Within DFT-r2SCAN, an O atom (bonded to 2 In and 1 Zn; 3.71 Å from the defect) at an O vacancy (charge 0; the missing O was bonded to 2 In and 1 Zn; nearest metals In at 1.7 Å, In at 2.0 Å, Zn at 2.6 Å, Ga at 3.4 Å and Ga at 3.7 Å) in InGaZnO₄ in the amorphous state (remark: such values missed their lab check; a learned potential made the glass) is found to have an oxygen-17 quadrupolar coupling C_Q of 5.01 MHz and an EFG asymmetry parameter η of 0.39.
Within HSE06 on r2SCAN geometries, an O atom (bonded to 2 In and 1 Zn at 1.96 to 2.08 Å) in amorphous In-Ga-Zn oxide (In:Ga:Zn = 4:2:3) (defect-free, quenched sample 5) (remark: such values missed their lab check; a learned potential made the glass) is found to have an oxygen-17 quadrupolar coupling C_Q of 3.93 MHz.
An O atom (bonded to 2 In and 1 Ga; 2.77 Å from the defect) at an O vacancy holding two H (charge 0; as two H on metals; the missing O was bonded to 1 In and 2 Ga; nearest metals Ga at 1.8 Å, In at 2.2 Å, Ga at 2.5 Å, Ga at 2.9 Å and Ga at 3.5 Å) in amorphous In-Ga oxide (In:Ga = 3:1) was studied in HSE06 on r2SCAN geometries (remark: such values missed their lab check; a learned potential made the glass), where its oxygen-17 quadrupolar coupling C_Q equals 5.27 MHz.
An O atom (bonded to 2 In and 1 Ga; 3.60 Å from the defect) at interstitial H (charge +1; as a hydroxyl; nearest metals Zn at 2.2 Å, In at 2.5 Å, In at 2.6 Å, In at 2.7 Å and In at 2.9 Å) in amorphous InGaZnO_x (In/Ga/Zn molar ratio 10/1/1) was studied in HSE06 on r2SCAN geometries (remark: such values missed their lab check; a learned potential made the glass), where its oxygen-17 quadrupolar coupling C_Q equals 4.27 MHz.